{"formula": "bilayer of H-MoSTe (S-Mo-Te from the bottom) sliding from AbA BaB to AbA CbC stacking", "case": "stacking listed bottom to top, anions in uppercase", "xc": "r2SCAN+rVV10", "remark": "not checked against measurements; rough, as the gap is nearly or fully closed", "peak shear stress τ_peak for interlayer slip from AbA BaB stacking [MPa]": 571}